Simulation summary

We ran r2SCAN on tetragonal RhSnSbO$_{6}$ (P4$_{2}$nm) (at 300 K) and found that its cutoff frequency for 50% of the phonon heat transport is 98 cm⁻¹ and its cutoff frequency for 90% of the phonon heat transport is 215 cm⁻¹.
When hexagonal Gd$_{3}$WO$_{6}$(BO$_{3}$) (P6$_{3}$) (at 300 K) is calculated with r2SCAN, the cutoff frequency for 50% of the phonon heat transport is 46 cm⁻¹ and the cutoff frequency for 90% of the phonon heat transport is 131 cm⁻¹.